DFT results

raspite (PWO) (P2<sub>1</sub>/c, monoclinic) by r²SCAN -> electronic dielectric permittivity ε<sub>el</sub> (r2SCAN meta-GGA) 4.71; vs experimental value: PbWO4 (I41/a): electronic permittivity 4.3 (single crystal, in the basal plane, 293 K, infrared reflectivity oscillator fit)
Sb2F7 (P21/m) by r²SCAN -> electronic dielectric permittivity ε<sub>el</sub> (r2SCAN meta-GGA) 2.66
ordered In<sub>1.5</sub>Ga<sub>0.5</sub>O<sub>3</sub> (Ia-3, cubic) by r²SCAN -> electronic dielectric permittivity ε<sub>el</sub> (r2SCAN meta-GGA) 4.29
Rb<sub>2</sub>NaSbSe<sub>4</sub> (I-42m, tetragonal) by r²SCAN -> electronic dielectric permittivity ε<sub>el</sub> (r2SCAN meta-GGA) 4.51
Ga<sub>10</sub>Ge<sub>2</sub>O<sub>19</sub> (P1, triclinic) by r²SCAN -> electronic dielectric permittivity ε<sub>el</sub> (r2SCAN meta-GGA) 3.28
hafnia (Pbcn, orthorhombic) by r²SCAN -> electronic dielectric permittivity ε<sub>el</sub> (r2SCAN meta-GGA) 4.38; vs experimental value: HfO2 (phase not stated): electronic permittivity 4 (from refractive index squared)
La<sub>2</sub>Si<sub>3</sub>O<sub>9</sub> (P-1, triclinic) by r²SCAN -> electronic dielectric permittivity ε<sub>el</sub> (r2SCAN meta-GGA) 2.83
La<sub>2</sub>OSe<sub>2</sub> (P2<sub>1</sub>/c, monoclinic) by r²SCAN -> electronic dielectric permittivity ε<sub>el</sub> (r2SCAN meta-GGA) 6.36